cubic BAs (space group F-43m), As$_{\mathrm{B}}$–Be$_{\mathrm{B}}$ center
functional: hybrid DFT (HSE06)
binding energy E$_{b}$ for E$_{F}$ at the VBM (positive = bound): 0.91 eV
binding energy E$_{b}$ for E$_{F}$ at midgap (positive = bound): 0.83 eV
binding energy E$_{b}$ for E$_{F}$ at the CBM (positive = bound): 0.18 eV
binding energy E$_{b}$ for neutral pair from neutral constituents (positive = bound): 1.82 eV

α-quartz SiO$_{2}$ (space group P3$_{2}$21), B$_{\mathrm{Si}}$–H$_{\mathrm{i}}$ center
functional: PBE0
remark: B_Si–H_i(-2) is lower with its parts further apart; the host may rearrange around B_Si–H_i(-2)
binding energy E$_{b}$ for (B$_{\mathrm{Si}}$-H$_{\mathrm{i}}$)[2−] formed from B$_{\mathrm{Si}}$[−] + H$_{\mathrm{i}}$[−] (positive = bound): -1.22 eV

zinc-blende GaAs (space group F-43m), N on As's site next to interstitial Li
functional: hybrid DFT (HSE06)
remark: the host may rearrange around N_As–Li_i(-1)
binding energy E$_{b}$ for E$_{F}$ at the CBM (positive = bound): 0.10 eV

h-BN (space group P6$_{3}$/mmc), Al$_{\mathrm{B}}$–N$_{\mathrm{B}}$ center
functional: PBE0
remark: some electrons of Al_B–N_B(-2) may be the host's own; the host may rearrange around Al_B–N_B(-2); some electrons of Al_B(-2) may be the host's own
binding energy E$_{b}$ for (Al$_{\mathrm{B}}$-N$_{\mathrm{B}}$)[2−] formed from Al$_{\mathrm{B}}$[2−] + N$_{\mathrm{B}}$[0] (positive = bound): 0.86 eV

bixbyite In$_{2}$O$_{3}$, Ge$_{\mathrm{In}}$–H$_{\mathrm{i}}$ center
functional: hybrid DFT (HSE06)
binding energy E$_{b}$ for Fermi level at the host's own trapped hole's level (positive = bound): -0.14 eV
binding energy E$_{b}$ for E$_{F}$ at midgap (positive = bound): -0.14 eV
binding energy E$_{b}$ for E$_{F}$ at the CBM (positive = bound): -0.14 eV
binding energy E$_{b}$ for neutral pair from neutral constituents (positive = bound): -0.14 eV

4H-SiC (space group P63mc), As on Si's site next to S on C's site
functional: hybrid DFT (HSE06)
binding energy E$_{b}$ for (As$_{\mathrm{Si}}$-S$_{\mathrm{C}}$)[3+] formed from As$_{\mathrm{Si}}$[+] + S$_{\mathrm{C}}$[2+] (positive = bound): -1.51 eV
binding energy E$_{b}$ for (As$_{\mathrm{Si}}$-S$_{\mathrm{C}}$)[2+] formed from As$_{\mathrm{Si}}$[+] + S$_{\mathrm{C}}$[+] (positive = bound): -0.30 eV
binding energy E$_{b}$ for (As$_{\mathrm{Si}}$-S$_{\mathrm{C}}$)[+] formed from As$_{\mathrm{Si}}$[+] + S$_{\mathrm{C}}$[0] (positive = bound): 1.03 eV

α-Al2O3 (space group R-3c), La on Al's site next to La on Al's site
functional: hybrid DFT (HSE06)
binding energy E$_{b}$ for (La$_{\mathrm{Al}}$-La$_{\mathrm{Al}}$)[2+] formed from La$_{\mathrm{Al}}$[+] + La$_{\mathrm{Al}}$[+] (positive = bound): 0.26 eV
binding energy E$_{b}$ for (La$_{\mathrm{Al}}$-La$_{\mathrm{Al}}$)[+] formed from La$_{\mathrm{Al}}$[0] + La$_{\mathrm{Al}}$[+] (positive = bound): 0.51 eV
binding energy E$_{b}$ for (La$_{\mathrm{Al}}$-La$_{\mathrm{Al}}$)[0] formed from La$_{\mathrm{Al}}$[0] + La$_{\mathrm{Al}}$[0] (positive = bound): 0.22 eV
binding energy E$_{b}$ for (La$_{\mathrm{Al}}$-La$_{\mathrm{Al}}$)[−] formed from La$_{\mathrm{Al}}$[0] + La$_{\mathrm{Al}}$[0] + e⁻ (positive = bound): 0.29 eV

GaN, C$_{\mathrm{Ga}}$–F$_{\mathrm{i}}$ center
functional: DFT (r2SCAN)
remark: C_Ga–F_i(+2) can rearrange into a lower defect; C_Ga–F_i can rearrange into a lower defect; F_i can rearrange into a lower defect
binding energy E$_{b}$ for (C$_{\mathrm{Ga}}$-F$_{\mathrm{i}}$)[2+] formed from C$_{\mathrm{Ga}}$[+] + F$_{\mathrm{i}}$[+] (positive = bound): 1.13 eV

β-Ga$_{2}$O$_{3}$, Sn$_{\mathrm{Ga}}$–V$_{\mathrm{Ga}}$ center
functional: hybrid DFT (HSE06)
remark: Sn_Ga–v_Ga can rearrange into a lower defect; the host may rearrange around v_Ga(-2); v_Ga can rearrange into a lower defect
binding energy E$_{b}$ for E$_{F}$ at midgap (positive = bound): 1.50 eV

diamond cubic Si (space group Fd-3m), Au on Si's site next to Sn on Si's site
functional: hybrid DFT (HSE06)
binding energy E$_{b}$ for E$_{F}$ at the VBM (positive = bound): 0.41 eV
binding energy E$_{b}$ for E$_{F}$ at midgap (positive = bound): 0.25 eV
binding energy E$_{b}$ for E$_{F}$ at the CBM (positive = bound): 0.19 eV
binding energy E$_{b}$ for neutral pair from neutral constituents (positive = bound): 0.25 eV

MgO, Na$_{\mathrm{Mg}}$–Sc$_{\mathrm{Mg}}$ center
functional: hybrid DFT (HSE06)
binding energy E$_{b}$ for (Na$_{\mathrm{Mg}}$-Sc$_{\mathrm{Mg}}$)[0] formed from Na$_{\mathrm{Mg}}$[−] + Sc$_{\mathrm{Mg}}$[+] (positive = bound): 0.51 eV

zircon-type ZrSiO$_{4}$, V$_{\mathrm{O}}$–V$_{\mathrm{Si}}$ center
functional: DFT (r2SCAN)
remark: v_O–v_Si(+2) can rearrange into a lower defect; the host may rearrange around v_O–v_Si(+2); v_O–v_Si can rearrange into a lower defect; v_Si(0) can rearrange into a lower defect; the host may rearrange around v_Si(0); v_Si can rearrange into a lower defect
binding energy E$_{b}$ for (V$_{\mathrm{O}}$-V$_{\mathrm{Si}}$)[2+] formed from V$_{\mathrm{O}}$[2+] + V$_{\mathrm{Si}}$[0] (positive = bound): 3.19 eV

beta-Si3N4 (space group P63/m), O on N's site next to Si on N's site
functional: DFT (r2SCAN)
remark: the host may rearrange around O_N(0)
binding energy E$_{b}$ for (O$_{\mathrm{N}}$-Si$_{\mathrm{N}}$)[−] formed from O$_{\mathrm{N}}$[0] + Si$_{\mathrm{N}}$[−] (positive = bound): 0.91 eV

CdTe, Ag$_{\mathrm{Cd}}$–V$_{\mathrm{Cd}}$ center
functional: DFT (r2SCAN)
remark: Ag_Cd–v_Cd can rearrange into a lower defect
binding energy E$_{b}$ for (Ag$_{\mathrm{Cd}}$-V$_{\mathrm{Cd}}$)[−] formed from Ag$_{\mathrm{Cd}}$[−] + V$_{\mathrm{Cd}}$[0] (positive = bound): 0.28 eV
binding energy E$_{b}$ for (Ag$_{\mathrm{Cd}}$-V$_{\mathrm{Cd}}$)[2−] formed from Ag$_{\mathrm{Cd}}$[−] + V$_{\mathrm{Cd}}$[−] (positive = bound): -0.07 eV

GaSb, Te$_{\mathrm{Sb}}$–V$_{\mathrm{Sb}}$ center
functional: hybrid DFT (HSE06)
remark: Te_Sb–v_Sb can rearrange into a lower defect; v_Sb(-1) can rearrange into a lower defect; v_Sb can rearrange into a lower defect
binding energy E$_{b}$ for (Te$_{\mathrm{Sb}}$-V$_{\mathrm{Sb}}$)[2−] formed from Te$_{\mathrm{Sb}}$[+] + V$_{\mathrm{Sb}}$[−] + 2 e⁻ (positive = bound): 0.75 eV

monoclinic ZrO2 (space group P21/c), C on O's site next to Sr on Zr's site
functional: hybrid DFT (HSE06)
remark: C_O–Sr_Zr(+4) is lower with its parts further apart; the host may rearrange around C_O–Sr_Zr(+4); C_O–Sr_Zr(+4) may not be converged
binding energy E$_{b}$ for E$_{F}$ at midgap (positive = bound): 2.50 eV

monoclinic HfO2 (space group P21/c), N on O's site next to interstitial Cu
functional: hybrid DFT (HSE06)
binding energy E$_{b}$ for (N$_{\mathrm{O}}$-Cu$_{\mathrm{i}}$)[4+] formed from N$_{\mathrm{O}}$[2+] + Cu$_{\mathrm{i}}$[2+] (positive = bound): -0.67 eV
binding energy E$_{b}$ for (N$_{\mathrm{O}}$-Cu$_{\mathrm{i}}$)[2+] formed from N$_{\mathrm{O}}$[0] + Cu$_{\mathrm{i}}$[2+] (positive = bound): 0.65 eV
binding energy E$_{b}$ for (N$_{\mathrm{O}}$-Cu$_{\mathrm{i}}$)[+] formed from N$_{\mathrm{O}}$[−] + Cu$_{\mathrm{i}}$[2+] (positive = bound): 0.63 eV
binding energy E$_{b}$ for (N$_{\mathrm{O}}$-Cu$_{\mathrm{i}}$)[0] formed from N$_{\mathrm{O}}$[−] + Cu$_{\mathrm{i}}$[+] (positive = bound): 0.83 eV

ZnTe (space group F-43m), vacancy of Zn next to a vacancy of Zn
functional: hybrid DFT (HSE06)
remark: v_Zn–v_Zn can rearrange into a lower defect
binding energy E$_{b}$ for (V$_{\mathrm{Zn}}$-V$_{\mathrm{Zn}}$)[2−] formed from V$_{\mathrm{Zn}}$[−] + V$_{\mathrm{Zn}}$[−] (positive = bound): 0.50 eV
binding energy E$_{b}$ for (V$_{\mathrm{Zn}}$-V$_{\mathrm{Zn}}$)[3−] formed from V$_{\mathrm{Zn}}$[2−] + V$_{\mathrm{Zn}}$[−] (positive = bound): -0.18 eV
binding energy E$_{b}$ for (V$_{\mathrm{Zn}}$-V$_{\mathrm{Zn}}$)[4−] formed from V$_{\mathrm{Zn}}$[2−] + V$_{\mathrm{Zn}}$[2−] (positive = bound): -1.45 eV

cubic Y$_{2}$O$_{3}$ (space group Ia-3), F$_{\mathrm{O}}$–Ge$_{\mathrm{Y}}$ center
functional: PBE0
remark: some electrons of F_O–Ge_Y(-4) may be the host's own; the host may rearrange around F_O–Ge_Y(-4); some electrons of Ge_Y(-3) may be the host's own
binding energy E$_{b}$ for (F$_{\mathrm{O}}$-Ge$_{\mathrm{Y}}$)[4−] formed from F$_{\mathrm{O}}$[−] + Ge$_{\mathrm{Y}}$[3−] (positive = bound): 0.85 eV

hexagonal La$_{2}$O$_{3}$, Ge$_{\mathrm{La}}$–N$_{\mathrm{O}}$ center
functional: PBE0
remark: Ge_La–N_O(+5) may not be converged; N_O(+4) may not be converged
binding energy E$_{b}$ for (Ge$_{\mathrm{La}}$-N$_{\mathrm{O}}$)[5+] formed from Ge$_{\mathrm{La}}$[+] + N$_{\mathrm{O}}$[4+] (positive = bound): 0.60 eV

AlN, Be$_{\mathrm{Al}}$–Zn$_{\mathrm{Al}}$ center
functional: DFT (r2SCAN)
binding energy E$_{b}$ for (Be$_{\mathrm{Al}}$-Zn$_{\mathrm{Al}}$)[+] formed from Be$_{\mathrm{Al}}$[0] + Zn$_{\mathrm{Al}}$[+] (positive = bound): 0.12 eV
binding energy E$_{b}$ for (Be$_{\mathrm{Al}}$-Zn$_{\mathrm{Al}}$)[0] formed from Be$_{\mathrm{Al}}$[0] + Zn$_{\mathrm{Al}}$[0] (positive = bound): 0.12 eV
binding energy E$_{b}$ for (Be$_{\mathrm{Al}}$-Zn$_{\mathrm{Al}}$)[−] formed from Be$_{\mathrm{Al}}$[0] + Zn$_{\mathrm{Al}}$[−] (positive = bound): 0.29 eV
binding energy E$_{b}$ for (Be$_{\mathrm{Al}}$-Zn$_{\mathrm{Al}}$)[2−] formed from Be$_{\mathrm{Al}}$[−] + Zn$_{\mathrm{Al}}$[−] (positive = bound): -0.52 eV

InGaZnO4 (space group P2/m), Sn on Ga's site next to a vacancy of Ga, an ordered alloy
functional: hybrid DFT (HSE06)
remark: the host may rearrange around Sn_Ga–v_Ga(+1); the host may rearrange around v_Ga(0); v_Ga can rearrange into a lower defect
binding energy E$_{b}$ for E$_{F}$ at the VBM (positive = bound): 0.38 eV

monoclinic ordered Hf$_{0.5}$Zr$_{0.5}$O$_{2}$ (space group Pc), Al$_{\mathrm{Hf}}$–Sc$_{\mathrm{Hf}}$ center, atomically ordered alloy
functional: DFT (r2SCAN)
remark: the host may rearrange around Al_Hf–Sc_Hf(0)
binding energy E$_{b}$ for (Al$_{\mathrm{Hf}}$-Sc$_{\mathrm{Hf}}$)[0] formed from Al$_{\mathrm{Hf}}$[0] + Sc$_{\mathrm{Hf}}$[0] (positive = bound): 0.90 eV

Ge, P$_{\mathrm{Ge}}$–P$_{\mathrm{Ge}}$ center
functional: hybrid DFT (HSE06)
binding energy E$_{b}$ for E$_{F}$ at the VBM (positive = bound): -0.68 eV
binding energy E$_{b}$ for E$_{F}$ at midgap (positive = bound): -0.51 eV
binding energy E$_{b}$ for E$_{F}$ at the CBM (positive = bound): 0.24 eV
binding energy E$_{b}$ for neutral pair from neutral constituents (positive = bound): 0.24 eV

α-quartz GeO$_{2}$ (space group P3$_{1}$21), F$_{\mathrm{O}}$–V$_{\mathrm{Ge}}$ center
functional: hybrid DFT (HSE06)
remark: F_O–v_Ge(+1) can rearrange into a lower defect; F_O–v_Ge can rearrange into a lower defect; v_Ge can rearrange into a lower defect
binding energy E$_{b}$ for E$_{F}$ at midgap (positive = bound): 2.41 eV

2H-MoS$_{2}$, O$_{\mathrm{S}}$–Ta$_{\mathrm{Mo}}$ center
functional: DFT (r2SCAN)
binding energy E$_{b}$ for (O$_{\mathrm{S}}$-Ta$_{\mathrm{Mo}}$)[−] formed from O$_{\mathrm{S}}$[0] + Ta$_{\mathrm{Mo}}$[−] (positive = bound): 0.27 eV

AlAs, Be$_{\mathrm{Al}}$–Be$_{\mathrm{Al}}$ center
functional: hybrid DFT (HSE06)
binding energy E$_{b}$ for (Be$_{\mathrm{Al}}$-Be$_{\mathrm{Al}}$)[0] formed from Be$_{\mathrm{Al}}$[−] + Be$_{\mathrm{Al}}$[−] + 2 h⁺ (positive = bound): 0.34 eV
binding energy E$_{b}$ for (Be$_{\mathrm{Al}}$-Be$_{\mathrm{Al}}$)[−] formed from Be$_{\mathrm{Al}}$[−] + Be$_{\mathrm{Al}}$[−] + h⁺ (positive = bound): 0.01 eV
binding energy E$_{b}$ for (Be$_{\mathrm{Al}}$-Be$_{\mathrm{Al}}$)[2−] formed from Be$_{\mathrm{Al}}$[−] + Be$_{\mathrm{Al}}$[−] (positive = bound): -0.40 eV

anatase TiO$_{2}$, F$_{\mathrm{O}}$–N$_{\mathrm{O}}$ center
functional: DFT (r2SCAN)
remark: F_O–N_O(+6) has rearranged away from the named sites; F_O–N_O(+6) may not be converged
binding energy E$_{b}$ for (F$_{\mathrm{O}}$-N$_{\mathrm{O}}$)[6+] formed from F$_{\mathrm{O}}$[+] + N$_{\mathrm{O}}$[5+] (positive = bound): -0.17 eV

CaF2 (space group Fm-3m), vacancy of Ca next to a vacancy of Ca
functional: hybrid DFT (HSE06)
remark: the host may rearrange around v_Ca–v_Ca(0); the host may rearrange around v_Ca(0)
binding energy E$_{b}$ for neutral pair from neutral constituents (positive = bound): 1.31 eV